When platinum ditelluride (Pnnm) is calculated with r2SCAN meta-GGA, the D_calc is 9.57 g/cm³, the energy relative to competing phases is 186 meV/atom, the cohesive energy Ec is 3.65 eV atom⁻¹ and the density of states at the Fermi level is 0.70 per eV per atom. In the lab, PtTe2 (CdI2 type, P-3m1) shows a density of 9.8 g/cm³ (single crystal, slightly Pt-deficient, trace S, hydrostatic weighing). When Ba4C26F5 (P-6) is calculated with r2SCAN meta-GGA, the D_calc is 3.79 g/cm³, the energy relative to competing phases is 19 meV/atom, the cohesive energy Ec is 6.93 eV atom⁻¹ and the density of states at the Fermi level is 0.23 per eV per atom. We ran r2SCAN meta-GGA on AlHfO6Sb (P4_2nm) and found that its D_calc is 7.10 g/cm³, its energy relative to competing phases is 44 meV/atom and its cohesive energy Ec is 6.05 eV atom⁻¹. We ran vdW-DF3-opt2 on TaNbS (P4/nmm) and found that its D_calc is 10.13 g/cm³, its energy relative to competing phases is 5 meV/atom and its density of states at the Fermi level is 0.60 per eV per atom. We ran r²SCAN+rVV10 on S2Sr3Te (Immm) and found that its D_calc is 4.13 g/cm³, its energy relative to competing phases is 55 meV/atom and its cohesive energy Ec is 4.70 eV atom⁻¹. We ran r2SCAN meta-GGA on CaFe3Ni2 (P6/mmm) and found that its D_calc is 6.10 g/cm³, its energy relative to competing phases is 144 meV/atom, its cohesive energy Ec is 4.17 eV atom⁻¹ and its density of states at the Fermi level is 0.81 per eV per atom. We ran r2SCAN meta-GGA on N7Ti6 (P-3m1) and found that its D_calc is 5.18 g/cm³, its energy relative to competing phases is 130 meV/atom, its cohesive energy Ec is 6.45 eV atom⁻¹ and its density of states at the Fermi level is 0.38 per eV per atom. When HLiO9S2Sr2 (P1) is calculated with DFT (PBEsol), the D_calc is 3.42 g/cm³ and the energy relative to competing phases is 31 meV/atom. When AgZn6Al17O32 (P-4m2) is calculated with r2SCAN meta-GGA, the D_calc is 4.57 g/cm³, the energy relative to competing phases is 47 meV/atom and the cohesive energy Ec is 5.79 eV atom⁻¹. When F20MgMo3 (P2_1/c) is calculated with r²SCAN+U+rVV10, the D_calc is 3.51 g/cm³ and the energy relative to competing phases is 61 meV/atom. When Al4C4Hf (P-3m1) is calculated with r2SCAN meta-GGA, the D_calc is 5.29 g/cm³, the energy relative to competing phases is 12 meV/atom, the cohesive energy Ec is 6.09 eV atom⁻¹ and the density of states at the Fermi level is 0.12 per eV per atom. When KNd2CuS4 (Cmcm) is calculated with r2SCAN meta-GGA, the D_calc is 4.36 g/cm³ and the energy relative to competing phases is -12 meV/atom. When HfGeSe3 (R-3) is calculated with r²SCAN+rVV10, the D_calc is 6.53 g/cm³, the energy relative to competing phases is 130 meV/atom and the cohesive energy Ec is 4.67 eV atom⁻¹. When As4SbSiTe3 (P-3) is calculated with r2SCAN meta-GGA, the D_calc is 4.69 g/cm³, the energy relative to competing phases is 4 meV/atom and the cohesive energy Ec is 2.91 eV atom⁻¹. We ran r²SCAN+rVV10 on In2Mg2Se5 (R3m) and found that its D_calc is 4.87 g/cm³, its energy relative to competing phases is 76 meV/atom and its cohesive energy Ec is 3.46 eV atom⁻¹. We ran r2SCAN meta-GGA on AuGaPtSi (Pmn2_1) and found that its D_calc is 12.38 g/cm³, its energy relative to competing phases is 57 meV/atom, its cohesive energy Ec is 4.55 eV atom⁻¹ and its density of states at the Fermi level is 0.25 per eV per atom. We ran r2SCAN meta-GGA on InLi6N3 (P6_3/m) and found that its D_calc is 2.88 g/cm³ and its cohesive energy Ec is 2.85 eV atom⁻¹. We ran r²SCAN+rVV10 on K5As4 (P1) and found that its D_calc is 2.62 g/cm³, its energy relative to competing phases is 90 meV/atom, its cohesive energy Ec is 2.37 eV atom⁻¹ and its density of states at the Fermi level is 0.13 per eV per atom. We ran r2SCAN meta-GGA on Bi2Ni (P6_3/mmc) and found that its D_calc is 10.54 g/cm³, its energy relative to competing phases is 99 meV/atom, its cohesive energy Ec is 2.97 eV atom⁻¹ and its density of states at the Fermi level is 0.63 per eV per atom. When body-centered cubic elemental potassium is calculated with r²SCAN+rVV10, the D_calc is 0.87 g/cm³, the cohesive energy Ec is 0.92 eV atom⁻¹ and the density of states at the Fermi level is 0.715 per eV per atom. In the lab, K (Im-3m) shows a density of 0.865 g/cm³ (printed as specific gravity) and a cohesive energy of 21.5 kcal/mol (bcc, heat of sublimation). When Ni4Ge3P9 (R-3) is calculated with r2SCAN meta-GGA, the D_calc is 4.93 g/cm³, the energy relative to competing phases is 38 meV/atom, the cohesive energy Ec is 4.09 eV atom⁻¹ and the density of states at the Fermi level is 0.34 per eV per atom. When MnGa2O4 (P4122) is calculated with r²SCAN+U, the D_calc is 5.76 g/cm³ and the energy relative to competing phases is 41 meV/atom. We ran r²SCAN+D4 on Bi3Fr2Li11Te2 (R3m) and found that its D_calc is 4.38 g/cm³ and its density of states at the Fermi level is 0.159 per eV per atom. When InNi4Sm (F-43m) is calculated with r2SCAN meta-GGA, the D_calc is 9.52 g/cm³, the energy relative to competing phases is 0 meV/atom and the density of states at the Fermi level is 0.64 per eV per atom. When Ba3IrTe5 (P6_3/mcm) is calculated with r2SCAN meta-GGA, the D_calc is 6.65 g/cm³, the cohesive energy Ec is 4.06 eV atom⁻¹ and the density of states at the Fermi level is 0.069 per eV per atom. We ran HSEsol on Ag7Al7In2Te32Zn16 (Cm) (NSP calculation) and found that its D_calc is 5.59 g/cm³. When La3GdNi4 (P3m1) is calculated with r2SCAN meta-GGA, the D_calc is 6.63 g/cm³, the energy relative to competing phases is 39 meV/atom, the cohesive energy Ec is 4.54 eV atom⁻¹ and the density of states at the Fermi level is 1.01 per eV per atom. When BiNb6Te (P4/nmm) is calculated with r2SCAN meta-GGA, the D_calc is 8.68 g/cm³, the energy relative to competing phases is 18 meV/atom, the cohesive energy Ec is 5.50 eV atom⁻¹ and the density of states at the Fermi level is 0.72 per eV per atom. When CHfLu2O2 (P6_3/mmc) is calculated with r2SCAN meta-GGA, the D_calc is 12.17 g/cm³, the cohesive energy Ec is 6.84 eV atom⁻¹ and the density of states at the Fermi level is 0.09 per eV per atom. When Al4Cu3PtTe8 (P-4) is calculated with r²SCAN+rVV10, the D_calc is 5.78 g/cm³, the energy relative to competing phases is 119 meV/atom, the cohesive energy Ec is 3.68 eV atom⁻¹ and the density of states at the Fermi level is 0.46 per eV per atom. When BeCu2GeSe4 (I-42m) is calculated with r2SCAN meta-GGA, the D_calc is 5.36 g/cm³, the energy relative to competing phases is 36 meV/atom and the cohesive energy Ec is 3.63 eV atom⁻¹. When NaCuZnSiS4 (I-4) is calculated with r2SCAN meta-GGA, the D_calc is 3.19 g/cm³, the energy relative to competing phases is 83 meV/atom and the cohesive energy Ec is 3.69 eV atom⁻¹.